Calculations on Rb2SrMn4P4 (I4/mmm) with r2SCAN+rVV10 yield a calculated band gap Eg of 0.6 eV.